HfTb2N2S2 [Cmce] (gap: HSE06, wavelength: 589, thickness: 500) was studied in r²SCAN with independent particles and HSE06's gap, where absorption reaches 1 per μm (remark: 0.61 eV above the gap), where its photon energy at which absorption reaches 1 per μm equals 2.74 eV.

ZnTlF3 [Pm-3m] (gap: HSE06, wavelength: 589, thickness: 500) was studied in r²SCAN with independent particles and HSE06's gap, where absorption reaches 1 per μm (remark: by direct transitions alone, 0.16 eV above the indirect gap), where its photon energy at which absorption reaches 1 per μm equals 5.22 eV.

MgO [Fm-3m] (gap: G0W0, wavelength: 589, thickness: 500) was studied in r²SCAN with independent particles and G0W0's gap, where absorption reaches 1 per μm, where its photon energy at which absorption reaches 1 per μm equals 8.12 eV.

NaVO4H2 [Fdd2] (gap: HSE06, wavelength: 589, thickness: 500) was studied in r²SCAN with independent particles and HSE06's gap, where absorption reaches 1 per μm, where its photon energy at which absorption reaches 1 per μm equals 5.26 eV.

grossular (Al2Ca3Si3O12) (gap: HSE06, wavelength: 589, thickness: 500) was studied in r²SCAN+rVV10 with independent particles and HSE06's gap, where absorption reaches 1 per μm (remark: 0.53 eV above the gap), where its photon energy at which absorption reaches 1 per μm equals 7.66 eV.

Li2MgGeO4 [Pmn21] (gap: HSE06, wavelength: 589, thickness: 500) was studied in r²SCAN with independent particles and HSE06's gap, where absorption reaches 1 per μm, where its photon energy at which absorption reaches 1 per μm equals 5.88 eV.

Within r²SCAN with independent particles and HSE06's gap, where absorption reaches 1 per μm, PbLu3V4O16 [I-4] (gap: HSE06, wavelength: 589, thickness: 500) (remark: by direct transitions alone, 0.02 eV above the indirect gap) is found to have a photon energy at which absorption reaches 1 per μm of 1.59 eV.